r2SCAN run on wurtzite GaN in P63mc, B on Ga's site next to Zn on Ga's site, charge -1, C1 symmetry, local vibrational mode: the 5th highest of 8, mainly a stretch of N-B, in a phonon gap (remark: its lab check passed, but had no case like this) finished: harmonic frequency = 514 cm-1, harmonic local-mode frequency with boron-10 substituted for the defect's boron-11 atom = 521 cm-1, ν̃_harm (¹⁴N → ¹⁵N at an N 1.70 Å from the defect B) = 507 cm-1
PBEsol run on (0001)-oriented β-Si3N4 with 6.0 NH2 and 6.0 NH surface species per nm², band of the wag of NH2 bonded to Mo (mixed with the Mo-N stretch of NH2 bonded to Mo; one mode per cell) at the reacting site after the step N-MoCl4* + NH3 → N-MoCl3(NH2)* + HCl (earlier: MoCl5 binds at N-H and loses Cl as HCl; one surface proton had also moved), 1.5 nm² supercell (remark: such values missed their lab check in r2SCAN+rVV10; the product may have lower forms; less sure, as it couples to atoms that were held) finished: harmonic vibrational frequency = 503 cm-1
ωB97X-D3(BJ) run on gaseous LuCl3, name: lutetium trichloride finished: harmonic wave number ν̃ of vibration 1 of 6 in order of increasing energy = 38 cm-1, harmonic wave number ν̃ of vibration 2 of 6 in order of increasing energy = 79 cm-1, harmonic wave number ν̃ of vibration 3 of 6 in order of increasing energy = 81 cm-1, harmonic wave number ν̃ of vibration 4 of 6 in order of increasing energy = 346 cm-1, harmonic wave number ν̃ of vibration 5 of 6 in order of increasing energy = 368 cm-1, harmonic wave number ν̃ of vibration 6 of 6 in order of increasing energy = 368 cm-1
rev-vdW-DF2 run on otherwise hydrogen-covered silicon (110) face, band of the Si-Cl stretch of Cl bonded to Si (mixed with the motion of the slab's own bonds; one mode per cell) at the reacting site after the step SiHCl3(g) → SiHCl2* + Cl* (at two bonded surface atoms (bare Si and bare Si)), 1.3 nm² supercell (remark: the product may have lower forms) finished: harmonic vibrational frequency = 495 cm-1
PBEsol run on a-SiO2 with 4.1 surface OH sites per nm², band of the O-C stretch of CH3 bonded to O (mixed with the antisymmetric Si-O stretch of O bonded to two Si; the lower in wavenumber of 2 such; one mode per cell) at the reacting site after the step O-H* + SiPh(OMe)3 → O-SiPh(OMe)2* + MeOH, 1.5 nm² supercell (remark: such values missed their lab check in r2SCAN+rVV10; one small patch, and a learned potential made the glass; the product may have lower forms) finished: harmonic vibrational frequency = 1050 cm-1
r2SCAN run on 4H-carborundum in P6_3mc, B substituting for Si adjacent to a native C interstitial (B_Si–C_i), 4H polytype, charge -1, Cs symmetry, local vibrational mode: the 3rd highest of 3, mostly of atoms other than the defect's C and B, in a phonon gap (remark: its lab check passed, but had no case like this) finished: harmonic frequency = 696 cm-1
RPBE at r2SCAN's lattice run on InGaZnO4 in P2/m, Al on Ga's site next to interstitial O, Ga and Zn ordered in rows, charge +2, C1 symmetry, local vibrational mode: the highest of 5 (remark: its lab check passed, but had no case like this) finished: harmonic frequency = 850 cm-1
ωB97X-D3(BJ) run on gaseous NF2Br⁺, doublet, cation of: bromodifluoroamine finished: harmonic wave number ν̃ of vibration 1 of 6 in order of increasing energy = 325 cm-1, harmonic wave number ν̃ of vibration 2 of 6 in order of increasing energy = 350 cm-1, harmonic wave number ν̃ of vibration 3 of 6 in order of increasing energy = 459 cm-1, harmonic wave number ν̃ of vibration 4 of 6 in order of increasing energy = 680 cm-1, harmonic wave number ν̃ of vibration 5 of 6 in order of increasing energy = 1186 cm-1, harmonic wave number ν̃ of vibration 6 of 6 in order of increasing energy = 1218 cm-1